First-principles data

SnTe3 (P4/mmm, tetragonal) was studied in MS-PBEl, where its formation enthalpy equals -0.09 eV per atom.